| compound | space group | method | index of refraction at 589 nm for light polarized perpendicular to the c-axis | index of refraction along c at a wavelength of 589 nm |
|---|---|---|---|---|
| Na2O8Ti3Zn | R3m | r²SCAN shifted to the HSE06 gap | 2.16 | 1.89 |